First-principles data

[r2SCAN molecular dynamics] reconstructed a-Al2O3 surface with OH, further modified with 5.4 HCl per nm², recoil ejection of AlCl3 from the surface, 5.273 eV of recoil energy imparted along the outward normal to the entire AlCl3 moiety, attached via 1 Al–O bond with its Al lying 1.57 Å beneath the topmost atom, 1.11 nm² simulation cell, 0 K, single run (remark: may be off, as the trajectory didn't conserve energy well; a learned potential made the glass): maximum restoring force on AlCl3 = 3.16 eV/Å, AlCl3 height relative to its initial position at maximum force = 0.890 Å, polar emission angle of AlCl3 on clearing the surface = 43 degrees, surface-parallel component of the AlCl3 translational energy at escape = 0.12 eV, rovibrational kinetic energy of AlCl3 as it clears the surface = 0.64 eV, kinetic energy in the slab upon escape of the AlCl3 species = 0.96 eV